Simulation summary

Compound & Space group & System & Functional & Remark & b(⁹¹Zr) (axial hf coupling, A∥ = a + 2b) [MHz] \\
\hline
monoclinic ZrO2 & P2_1/c, monoclinic & lanthanum on the zirconium site (La_{Zr}), charge +1, spin 1, about C1 symmetry, nucleus: Zr with 7 O at 2.01 to 2.35 Å, 2.13 Å from the atom with the most spin & HSE & a lower, rearranged state exists; the isotropic part lacks core polarization & -0.63 \\
monoclinic ZrHfO4 & Pc, monoclinic & hydrogen interstitial neighboring an oxygen vacancy (H_{i}–V_{O}), polar orthorhombic phase, Hf and Zr in alternate (001) planes, charge -2, spin 1/2, on the O site with 1 Hf and 2 Zr at a mean 2.11 Å, about C1 symmetry, nucleus: Zr with 1 H at 2.10 Å and 6 O at 2.10 to 2.75 Å, 3.17 Å from the atom with the most spin & HSE & hardly checked against measurements for such a metal; the orbital term is left out, and may be large; the isotropic part lacks core polarization & -9.12 \\